Formula; System; Functional; Remark; Result
metathesis reaction AlHF2 + SiH4 → AlH2F + SiH3F in the gas phase; -; transition-state theory with Eckart tunneling on PW6B95-D3(BJ)//ωB97X-D3(BJ); not checked against measurements; "log10 k at 100 °C (high-pressure limit, k in cm³ molecule⁻¹ s⁻¹) -19.7; log10 k at 200 °C (high-pressure limit, k in cm³ molecule⁻¹ s⁻¹) -18.2; log10 k at 300 °C (high-pressure limit, k in cm³ molecule⁻¹ s⁻¹) -17.3; log10 k at 400 °C (high-pressure limit, k in cm³ molecule⁻¹ s⁻¹) -16.6"
the gas-phase protolysis PtH(CH3)(cod) + H2 → PtH2(cod) + CH4; cod: 1,5-cyclooctadiene; transition-state theory with Eckart tunneling on PW6B95-D3(BJ)//ωB97X-D3(BJ); the same calculation in ωB97M-V missed its lab check on rates; "log10 k at 100 °C (high-pressure limit, k in cm³ molecule⁻¹ s⁻¹) -28.5; log10 k at 200 °C (high-pressure limit, k in cm³ molecule⁻¹ s⁻¹) -25.1; log10 k at 300 °C (high-pressure limit, k in cm³ molecule⁻¹ s⁻¹) -22.9; log10 k at 400 °C (high-pressure limit, k in cm³ molecule⁻¹ s⁻¹) -21.4"
reaction of Si(OCH3)(OH)3 with H2O to form Si(OH)4 and CH3OH in the gas phase; -; transition-state theory with Eckart tunneling on PBE0-D3(BJ)//ωB97X-D3(BJ); the same calculation in ωB97M-V missed its lab check on rates; "log10 k at 100 °C (high-pressure limit, k in cm³ molecule⁻¹ s⁻¹) -25.0; log10 k at 200 °C (high-pressure limit, k in cm³ molecule⁻¹ s⁻¹) -22.8; log10 k at 300 °C (high-pressure limit, k in cm³ molecule⁻¹ s⁻¹) -21.4; log10 k at 400 °C (high-pressure limit, k in cm³ molecule⁻¹ s⁻¹) -20.4"
metathesis reaction Ti(CH3)Cl3 + BCl3 → TiCl4 + BCl2CH3 in the gas phase; -; transition-state theory with Eckart tunneling on PBE0-D3(BJ)//ωB97X-D3(BJ); not checked against measurements; "log10 k at 100 °C (high-pressure limit, k in cm³ molecule⁻¹ s⁻¹) -25.7; log10 k at 200 °C (high-pressure limit, k in cm³ molecule⁻¹ s⁻¹) -23.6; log10 k at 300 °C (high-pressure limit, k in cm³ molecule⁻¹ s⁻¹) -22.1; log10 k at 400 °C (high-pressure limit, k in cm³ molecule⁻¹ s⁻¹) -21.1"
reaction of Si(CH3)2(NH2)2 with NH3 to form Si(CH3)(NH2)3 and CH4 in the gas phase; -; transition-state theory with Eckart tunneling on PBE0-D3(BJ)//ωB97X-D3(BJ); the same calculation in ωB97M-V missed its lab check on rates; "log10 k at 100 °C (high-pressure limit, k in cm³ molecule⁻¹ s⁻¹) -37.7; log10 k at 200 °C (high-pressure limit, k in cm³ molecule⁻¹ s⁻¹) -32.9; log10 k at 300 °C (high-pressure limit, k in cm³ molecule⁻¹ s⁻¹) -29.6; log10 k at 400 °C (high-pressure limit, k in cm³ molecule⁻¹ s⁻¹) -27.3"
the gas-phase protolysis B(CH3)2(OCH3) + CH3OH → B(CH3)(OCH3)2 + CH4; -; transition-state theory with Eckart tunneling on CCSD(T)//ωB97X-D3(BJ); the same calculation in ωB97M-V missed its lab check on rates; "log10 k at 100 °C (high-pressure limit, k in cm³ molecule⁻¹ s⁻¹) -31.6; log10 k at 200 °C (high-pressure limit, k in cm³ molecule⁻¹ s⁻¹) -28.2; log10 k at 300 °C (high-pressure limit, k in cm³ molecule⁻¹ s⁻¹) -25.9; log10 k at 400 °C (high-pressure limit, k in cm³ molecule⁻¹ s⁻¹) -24.2"
metathesis reaction WH(O)2Cl + SiH4 → WH2(O)2 + SiH3Cl in the gas phase; -; transition-state theory with Eckart tunneling on PBE0-D3(BJ)//ωB97X-D3(BJ); not checked against measurements; "log10 k at 100 °C (high-pressure limit, k in cm³ molecule⁻¹ s⁻¹) -26.3; log10 k at 200 °C (high-pressure limit, k in cm³ molecule⁻¹ s⁻¹) -23.6; log10 k at 300 °C (high-pressure limit, k in cm³ molecule⁻¹ s⁻¹) -21.8; log10 k at 400 °C (high-pressure limit, k in cm³ molecule⁻¹ s⁻¹) -20.5"
gas-phase silylation Ti(CH3)2Cp2 + SiH4 → Ti(SiH3)(CH3)Cp2 + CH4; -; transition-state theory with Eckart tunneling on ωB97M-V//ωB97X-D3(BJ); not checked against measurements; "log10 k at 100 °C (high-pressure limit, k in cm³ molecule⁻¹ s⁻¹) -32.1; log10 k at 200 °C (high-pressure limit, k in cm³ molecule⁻¹ s⁻¹) -28.5; log10 k at 300 °C (high-pressure limit, k in cm³ molecule⁻¹ s⁻¹) -26.0; log10 k at 400 °C (high-pressure limit, k in cm³ molecule⁻¹ s⁻¹) -24.3"
gas-phase protolysis NbH3Cp2 + HI → NbH3CpI + CpH; -; transition-state theory with Eckart tunneling on r²SCAN-D4//ωB97X-D3(BJ); "the same calculation in ωB97M-V missed its lab check on rates; one step's saddle wasn't found in DFT"; "log10 k at 100 °C (high-pressure limit, k in cm³ molecule⁻¹ s⁻¹) -30.9; log10 k at 200 °C (high-pressure limit, k in cm³ molecule⁻¹ s⁻¹) -27.1; log10 k at 300 °C (high-pressure limit, k in cm³ molecule⁻¹ s⁻¹) -24.6; log10 k at 400 °C (high-pressure limit, k in cm³ molecule⁻¹ s⁻¹) -22.9"
gas-phase addition of SiH4 to MoO2(acac)2 giving Mo(SiH3O)(acac)2(OH); acac: acetylacetonate; transition-state theory with Eckart tunneling on ωB97M-V//ωB97X-D3(BJ) (ωB97X-V for some structures); "not checked against measurements; needs a change of spin, so may be far slower; may be far slower at low pressure; a path in another spin may be far faster"; "log10 of the singlet-channel high-pressure limiting rate coefficient in cm³ molecule⁻¹ s⁻¹ at 100 °C -33.2; log10 of the singlet-channel high-pressure limiting rate coefficient in cm³ molecule⁻¹ s⁻¹ at 200 °C -29.2; log10 of the singlet-channel high-pressure limiting rate coefficient in cm³ molecule⁻¹ s⁻¹ at 300 °C -26.6; log10 of the singlet-channel high-pressure limiting rate coefficient in cm³ molecule⁻¹ s⁻¹ at 400 °C -24.6"
gas-phase protolysis NiCp2 + CH3CH2OH → Ni(CH3CH2O)Cp + CpH; -; transition-state theory with Eckart tunneling on PW6B95-D3(BJ)//ωB97X-D3(BJ); the same calculation in ωB97M-V missed its lab check on rates; "log10 k at 100 °C (high-pressure limit, k in cm³ molecule⁻¹ s⁻¹) -28.3; log10 k at 200 °C (high-pressure limit, k in cm³ molecule⁻¹ s⁻¹) -25.3; log10 k at 300 °C (high-pressure limit, k in cm³ molecule⁻¹ s⁻¹) -23.4; log10 k at 400 °C (high-pressure limit, k in cm³ molecule⁻¹ s⁻¹) -22.0"
vapor-phase conversion of RhH(CO)3 into RhH2Br(CO)3 via HBr oxidative addition; -; transition-state theory with Eckart tunneling on r²SCAN-D4//ωB97X-D3(BJ); "the same calculation in ωB97M-V missed its lab check on rates; may be far slower at low pressure"; "log10 k at 100 °C (high-pressure limit, k in cm³ molecule⁻¹ s⁻¹) -13.3; log10 k at 200 °C (high-pressure limit, k in cm³ molecule⁻¹ s⁻¹) -13.3; log10 k at 300 °C (high-pressure limit, k in cm³ molecule⁻¹ s⁻¹) -13.2; log10 k at 400 °C (high-pressure limit, k in cm³ molecule⁻¹ s⁻¹) -13.2"